We ran rev-vdW-DF2 on SbGaS2Se (space group Cmc21) and found that its formation energy is -0.50 eV per atom.

When C14H8O2 (space group P21/c) is calculated with HSE06+D3, the calculated band gap is 3.36 eV.

We ran mTASK on cubic Br6 Cs2 K1 V1 (space group Fm-3m) (NSP calculation) (remark: doubtful: the average over energy may be far from the value at the Fermi level itself, and can even change the other way) and found that its density of states within about 0.4 eV of the Fermi level is 0.840 states/eV per atom.

When monoclinic silver tantalate (space group C2/m) (under 1.5 GPa) is calculated with M08-SO, the calculated smallest direct gap is 6.505 eV.